zinc-blende ZnSe in F-43m, In on Zn's site, charge +1 | PBEsol | isotropic on-site force constant of In: 9.0 eV/Å²